DFT results

When the hydroxylated monoclinic ZrO2(001) surface bearing 7.5 bridging OH/nm², after 0.9 OH/nm² were substituted by Br (cell area 1.07 nm²) is calculated with r2SCAN+rVV10, the mean Bader charge of added Br bonded to 2 Zr is -0.66 e and the mean Br-Zr bond distance for added Br coordinated to 2 Zr is 2.858 Å. When initially bare a-InGaZnO4 with 3.4 HCl adsorbed per nm² (cell area 1.16 nm²) is calculated with r2SCAN+rVV10 (remark: a rebuilt layer, which a real surface needn't reach; one patch of a glass that a learned potential made), the mean Bader charge of added H bonded to 1 O is 0.61 e and the mean H-O bond distance for added H coordinated to 1 O is 0.969 Å. We ran r2SCAN+rVV10 on initially bare tetragonal SrTiO3(001), TiO2-ended, after replacing 2.5 O per nm² by S (cell area 1.21 nm²) (remark: a rebuilt layer, which a real surface needn't reach) and found that its mean Bader charge of added S bonded to 1 Sr and 2 Ti is -1.18 e, its mean Sr–S bond length for added S bonded to 1 Sr and 2 Ti is 2.869 Å and its mean length of the S–Ti bonds of added S bonded to 1 Sr and 2 Ti is 2.419 Å. We ran r2SCAN+rVV10 on the Rh(111) surface carrying 1.3 adsorbed sulfur atoms per nm², with no termination before adsorption (cell area 0.75 nm²) (remark: r2SCAN+rVV10's magnetism here may be an artefact) and found that its Bader charge averaged over added sulfur atoms that occupy fcc hollow sites and bind 3 Rh each is -0.28 e and its average bond distance r(S–Rh) at the fcc adsorption site (added S coordinated by 3 Rh) is 2.243 Å. When α-quartz SiO2(0001), first with 9.7 F per nm², then with 5.6 HF per nm² adsorbed on top (cell area 1.44 nm²) is calculated with r2SCAN+rVV10 (remark: a rebuilt layer, which a real surface needn't reach), the mean Bader charge of added F bonded to 1 Si is -0.86 e and the mean F-Si bond distance for added F coordinated to 1 Si is 1.570 Å. We ran r2SCAN+rVV10 on fluorinated TiO2 anatase (101) carrying 5.2 atop and 5.2 bridging F per square nanometre, after each of 5.2 O per square nanometre was replaced by 2 F (cell area 1.16 nm²) (remark: a rebuilt layer, which a real surface needn't reach) and found that its mean Bader charge of added F bonded to 2 Ti is -0.71 e and its mean F-Ti bond distance for added F coordinated to 2 Ti is 1.992 Å.